crystal, case, functional, remark, result
clean β-Si3N4(0001) surface, "etch step *NH + HBr(g) → Br (on 1 Si) + *NH-H (HBr splitting its H-Br bond; once the site has reacted with 1 HBr), 1.50 nm² cell", RPBE//r2SCAN+rVV10, "not checked against measurements; the surface is metastable, as it has a lower form", adsorption energy of the pre-reaction complex (negative if exothermic) -0.22 eV; relative energy of the product (separated reactants = 0) -1.27 eV
α-cristobalite SiO2(101) surface with 4.9 single silanol groups/nm², "reaction O-H* + SiHCl3 → O-SiCl3* + H2 (first ligand exchange), 1.63 nm² cell", r2SCAN+rVV10, not checked against measurements, "energy of adsorption of the unreacted species (exothermic taken as negative) -0.43 eV; reaction energy with reactants and products at infinite separation -1.27 eV; energy of reaction with all products still adsorbed, relative to the isolated reactants -1.32 eV; desorption energy of the gas-phase product 0.05 eV"